Calculated properties

Q: What does r²SCAN+rVV10 give for the reaction O-H* + HfCp(OMe)3 → O-Hf(C5H5)(OMe)2* + MeOH (HfCp(OMe)3 = (cyclopentadienyl)trimethoxohafnium) at a full inhibitor layer of (dimethylamino)trimethylsilane (bound by SiMe3(NMe2) + H* → SiC3H9* + C2H7N; 2.5 per nm²) on amorphous HfO2 with 6.7 OH/nm² (1.19 nm² supercell) (remark: not checked against measurements; one patch of a glass that a learned potential made)?
A: The apparent barrier (transition state vs. separated reactants) is 0.12 eV, the activation energy from the adsorbed state is 1.02 eV, the ΔETS, inhibited minus uninhibited surface, each at its best site is 2.12 eV, the reaction energy from the separated reactants to the adsorbed products is -0.12 eV and the ΔEr for non-interacting reactants going to non-interacting products is 0.00 eV.

Task: estimate the RPBE//r²SCAN+rVV10 result for the reaction Ru(CO)3(dmbd·H)* + H2 → Ru(CO)2(dmbd·H)(H2)* + CO on TiN(111), with a full layer of O in the places of the next N, and H on one O in three, carrying the product of O-H* + Ru(dmbd)(CO)3 → O-Ru(CO)3(dmbd·H)* (0.93 nm² supercell) (remark: not checked against measurements).
Answer: apparent barrier (transition state vs. separated reactants) 0.12 eV and ΔEr for non-interacting reactants going to non-interacting products -0.13 eV

Task: estimate the r²SCAN+rVV10 result for the reaction [C4H9S]* + Ru(PhEt)(Et-chd) → [C4H9S]Ru(PhEt)* + Et-chd (Ru(PhEt)(Et-chd) = (1-ethyl-1,4-cyclohexadiene)(ethylbenzene)ruthenium) at a full inhibitor layer of butanethiol (bound by BuSH → C4H9S* + ½ H2; 6.1 per nm²) on bare (111) face of copper (1.48 nm² supercell) (remark: not checked against measurements; from a constrained structure, not a true saddle; its electronic state is in doubt).
Answer: apparent barrier (transition state vs. separated reactants) 7.15 eV and activation energy from the adsorbed state 7.74 eV

Q: What does r²SCAN+rVV10 give for the reaction Ru(tmm)(CO)3 → C7H5O3Ru* + H* (by C-H scission; Ru(tmm)(CO)3 = tricarbonyl(trimethylenemethane)ruthenium) at a full inhibitor layer of (3-aminopropyl)triethoxysilane (bound by APTES → SiC9H22NO3* + ½ H2; 1.3 per nm²) on bare (0001) face of ruthenium (1.57 nm² supercell) (remark: not checked against measurements)?
A: The apparent barrier (transition state vs. separated reactants) is -0.21 eV, the activation energy from the adsorbed state is 0.40 eV, the ΔETS, inhibited minus uninhibited surface, each at its best site is 3.42 eV and the reaction energy from the separated reactants to the adsorbed products is -0.96 eV.

Task: estimate the rev-vdW-DF2//r²SCAN+rVV10 result for the reaction MoO2Cl2 → MoOCl2* + O* at a full inhibitor layer of hexanethiol (bound by HexSH → C6H13S* + ½ H2; 5.9 per nm²), less one molecule per cell, on bare (110) face of molybdenum (1.54 nm² supercell) (remark: not checked against measurements; the inhibitors move aside, over an unknown barrier; the reference layer relaxed to a lower form; the top may be a constrained point on the way into the layer).
Answer: apparent barrier (transition state vs. separated reactants) -0.11 eV and ΔETS, inhibited minus uninhibited surface, each at its best site 4.54 eV

Task: estimate the rev-vdW-DF2//r²SCAN+rVV10 result for the reaction Hf(MeCp)2Me2 → Hf(MeCp)Me2* + MeCp* (Hf(MeCp)2Me2 = dimethylbis(methylcyclopentadienyl)hafnium) at a full inhibitor layer of acetic acid (bound by AcOH → C2H3O2* + ½ H2; 7.4 per nm²) on bare W(110) (1.48 nm² cell) (remark: not checked against measurements; a surface atom is drawn up, over an unknown barrier; from a constrained structure, not a true saddle; the inhibitors move aside, over an unknown barrier).
Answer: apparent barrier (transition state vs. separated reactants) 9.34 eV

Task: estimate the optB88-vdW//r²SCAN+rVV10 result for the reaction MoOCl4 → MoCl4* + O* on (2×1)-reconstructed Si0.5Ge0.5(100) with each dimer atom capped by one H (1.22 nm² supercell) (remark: r2SCAN+rVV10 missed its lab check on barriers; a higher saddle may lie on the way; one random arrangement of the alloy; other bonds change too).
Answer: apparent barrier (transition state vs. separated reactants) 0.00 eV

Q: What does HSE06-D3(BJ)//r²SCAN+rVV10 give for the reaction O-[C3H9Si]* + Al(iBu)3 → O-Al(iBu)2* + [C3H9Si]iBu (Al(iBu)3 = triisobutylaluminium) at a full inhibitor layer of (dimethylamino)trimethylsilane (bound by SiMe3(NMe2) + H* → SiC3H9* + C2H7N; 0.7 per nm²) on methylated amorphous SiO2 as a model for SiOCH, with 2.8 Si–CH3 nm⁻² and 1.4 OH nm⁻² (1.45 nm² supercell) (remark: not checked against measurements; one patch of a glass that a learned potential made; the slab may have a lower form)?
A: The apparent barrier (transition state vs. separated reactants) is 0.98 eV, the activation energy from the adsorbed state is 1.96 eV, the reaction energy from the separated reactants to the adsorbed products is -1.32 eV and the ΔEr for non-interacting reactants going to non-interacting products is -0.72 eV.

Q: What does optB88-vdW//r²SCAN+rVV10 give for the reaction O-H* + MoO2Cl2 → O-MoO2Cl* + HCl at a full inhibitor layer of pinacolborane (bound by HBpin + H* → BC6H12O2* + H2; 2.7 per nm²), less one molecule per cell, on amorphous Al2O3 with 7.2 OH/nm² (1.11 nm² supercell) (remark: not checked against measurements; one patch of a glass that a learned potential made; the slab has a lower form)?
A: The apparent barrier (transition state vs. separated reactants) is -0.56 eV and the activation energy from the adsorbed state is 0.84 eV.

Q: What does ωB97M-V//r²SCAN+rVV10 give for the reaction [C7H5O2]* + Hf(NMe2)4 → NMe2* + [C7H5O2]Hf(NMe2)3 (Hf(NMe2)4 = tetrakis(dimethylamido)hafnium) at a full inhibitor layer of benzoic acid (bound by PhCOOH + NH2* → C7H5O2* + NH3; 4.3 per nm²), less one molecule per cell, on amorphous Si3N4 with 4.3 NH2 and 4.3 NH per 100 Å² of surface (1.16 nm² supercell) (remark: not checked against measurements; from a constrained structure, not a true saddle; its edge-sharing tetrahedra may be unusually reactive; one patch of a glass that a learned potential made; the slab has a lower form)?
A: The apparent barrier (transition state vs. separated reactants) is 3.16 eV and the activation energy from the adsorbed state is 3.99 eV.

Q: What does HSE06-D3(BJ)//r²SCAN+rVV10 give for the reaction Ru(EtCp)2 → C14H17Ru* + H* (by C-H scission, and then H2O leaves to the gas; Ru(EtCp)2 = bis(ethylcyclopentadienyl)ruthenium) at a full inhibitor layer of 3-hexyne (bound by hexyne + H* → C6H11*; 2.8 per nm²) on wurtzite CoO(0001) with 5.7 bridging OH per nm² (a model of cobalt's native oxide) (1.40 nm² cell) (remark: not checked against measurements; from a constrained structure, not a true saddle; the highest top is that of the by-product's leaving; the true top may be higher)?
A: The apparent barrier (transition state vs. separated reactants) is 2.32 eV, the activation energy from the adsorbed state is 2.97 eV and the energy of an earlier top, at which the bonds change (relative to the separated reactants) is 2.03 eV.